First-principles data

Formula & Symmetry & Method & Refractive index for 589 nm light polarised normal to the c axis & Refractive index along the c axis at 589 nm \\
\hline
NaTl4In3Br8 & R-3m & r²SCAN+rVV10 shifted to the HSE06 gap & 2.55 & 2.54 \\
Li2SrGeSe4 & I-42m & r²SCAN shifted to the HSE06 gap & 2.47 & 2.42 \\